| formula | case | theory | remark | segregation energy from the ninth atomic layer to the third atomic layer (between the dimer rows) (negative if favourable) [eV] | segregation energy from the ninth atomic layer to the fourth atomic layer (between the dimer rows) (negative if favourable) [eV] | segregation energy from the ninth atomic layer to the fourth atomic layer (under a dimer row) (negative if favourable) [eV] | segregation energy from the ninth atomic layer to the sixth atomic layer (negative if favourable) [eV] |
|---|---|---|---|---|---|---|---|
| clean Si(001)-2x1 surface whose first and second atomic layers are Ge | neutral Bi atom on Si's site, surface supercell of 2.36 nm² | RPBE//r2SCAN+rVV10 | r2SCAN+rVV10 missed its lab check; may include the trapping of the dopant's carrier; the reference's carrier lies at the surface, so it depends on that one's depth | -0.64 | -0.36 | -0.29 | -0.17 |